Calculated properties

formula & space group & theory & formation enthalpy [eV/atom] \\
\hline
TiNbGe & I4/mmm & r2SCAN & -0.6 \\
In5Sn2Bi & Pbam & r2SCAN & 0.1 \\
Ba$_{2}$Pd$_{4}$GeBi$_{3}$ & P$\bar{4}$m2 & r²SCAN+rVV10 & -0.7 \\
PtSc$_{7}$Cl$_{12}$ & R$\bar{3}$ & r2SCAN & -2.1 \\